a-In–Ga–Zn–O with cation ratio In:Ga:Zn = 3:1:2, Zn atom (bonded to 4 O; 3.62 Å from the defect) at interstitial H (charge -1; as H on metal; nearest metals Ga at 1.7 Å, In at 1.9 Å, In at 2.3 Å, Zn at 3.2 Å and Ga at 3.5 Å)
functional: r2SCAN
remark: not checked against measurements; a learned potential made the glass; usually not the lowest form at this charge; without the cell's charged background, about 0.2 eV higher per unit of positive charge; with the core hole its sign may differ
initial-state Zn 1s core-level shift (CLS) from the mean Zn binding energy in the defect-free film: -0.56 eV
initial-state Zn 1s core-level shift (CLS) from the same atom's binding energy in the pristine structure: -0.17 eV